TaMnSi (space group No. 62) was studied in DFT (r2SCAN), where its crystal density equals 10.53 g/cm3, its formation energy with respect to competing phases equals -79 meV per atom, its atomization energy per atom equals 5.84 eV atom⁻¹ and its density of states at the Fermi level equals 0.25 per eV per atom.